HSEsol run on Gd2ScInO [P4/mmm] (remark: not the ground state) finished: volume per atom = 20.5 Å^3/atom
HSE06+D3(BJ) run on In2Sb2Te3SSe2 [Pm] finished: calculated Eg = 0.45 eV